First-principles data

When Ra2CdAs2 (Ibam) is calculated with r2SCAN+rVV10, the formation enthalpy is -1.02 eV/atom.

We ran r2SCAN on SrIn2Po4 (Cccm) and found that its formation enthalpy is -0.72 eV/atom.

We ran G0W0 with the Wannier-Mott model (from r2SCAN) on LiZn2InSe4 (I-42m) (remark: with the Wannier-Mott model standing in for that equation) and found that its calculated G0W0+BSE optical gap is 2.81 eV.

When Ba₃MoO₆ (I4/m) is calculated with r2SCAN, the ρ_calc is 5.97 g cm⁻³, the signed distance to the hull of all other phases (positive above) is 38 meV per atom and the cohesive energy E_c is 5.65 eV/atom.

We ran r2SCAN+U on MnPO₄ (I4̄) and found that its ρ_calc is 3.15 g cm⁻³ and its signed distance to the hull of all other phases (positive above) is 84 meV per atom. When MnPO4 (purpurite, Pnma) is measured, the density is 3.4 g/cm³.

When CrVI₂Br₂ (C2/c) is calculated with r2SCAN+U+rVV10, the average volume per atom is 29.7 Å3/atom.

When LiCu5Si2 (P21/m) is calculated with r2SCAN, the net magnetic moment μ is 0.00 μ_B/atom.

When CoPa₂O₆ (I4/mmm) is calculated with r2SCAN+U, the maximum on-site magnetic moment is 2.70 Bohr magnetons, the saturation magnetization is 0.00 T and the energy gain of the FM state over the most stable alternative spin configuration is -2.5 meV per magnetic atom.